## CrInO3 [#148]
SevenNet-0 (machine-learned potential) results
lowest q = 0 optical phonon frequency ν_opt (minus sign if imaginary): 125.8 cm^-1

## MoNbSe4, isolated sheet
optB86b-vdW results
N(E) within ~0.4 eV of EF: 0.573 states/eV per atom

## Si6TaTi2 [#21], neutral silicon vacancy (10-fold site), supercell size: 36 atoms, reference: pure elements
DFT-PBEsol results
formation energy E_f: 3.19 eV

## Nb5Ta4 [#164], (10-10) surface plane, 8.0 Å thin film
DFT (r2SCAN) results
average distance from each atom to its closest neighbor: 2.678 Å
z_max − z_min of the slab's atomic positions: 6.473 Å
smallest interatomic separation: 2.542 Å